We ran r²SCAN+SOC on W on the Al site (W$_{Al}$) in rhombohedral AlCTi$_3$ in R$\bar{3}$m, no. 166 (1/7 substitution) and found that its substitution energy E$_{sub}$ is 1.72 eV.
When tetragonal AuZr(101) in P4/mmm, no. 123 (film thickness 9.8 Å) is calculated with HSE06 hybrid DFT, the calculated bandgap energy is 0.00 eV.
When cubic CrH$_6$Sc$_2$(111) in Fm$\bar{3}$m, no. 225 (film thickness 11.2 Å) is calculated with r²SCAN+rVV10, the ionization potential is 3.18 eV.
We ran DFT-LDA on orthorhombic Ag$_2$GeS$_2$Se(110) in Cmc2$_1$, no. 36 (film thickness 6.0 Å) and found that its ionization potential is 5.80 eV.